DFT results

## HfTe (I41md, tetragonal), [110]–[001] shear strain: +4.5%
DFT-r2SCAN results
avg. NN distance r_NN: 2.870 Å
smallest first-neighbour distance of tellurium: 2.870 Å
maximum distance from Te to its first-shell neighbors: 2.915 Å

## BaPdCuGa (R3m, rhombohedral), +3% biaxial strain parallel to (0001), zero out-of-plane strain
DFT-r2SCAN results
avg. NN distance r_NN: 2.742 Å
smallest first-neighbour distance of palladium: 2.620 Å
maximum distance from Pd to its first-shell neighbors: 2.687 Å

## IrPdCuAl (F-43m), +1% uniaxial strain along [110], other dimensions held
DFT-r2SCAN results
avg. NN distance r_NN: 2.586 Å
smallest first-neighbour distance of copper: 2.588 Å
maximum distance from Cu to its first-shell neighbors: 2.603 Å

## SrCa2F6 (P-31m, trigonal), +1.6% biaxial strain parallel to (0001), zero out-of-plane strain
DFT-HSE06 results
avg. NN distance r_NN: 2.307 Å
smallest first-neighbour distance of fluorine: 2.284 Å
maximum distance from F to its first-shell neighbors: 2.489 Å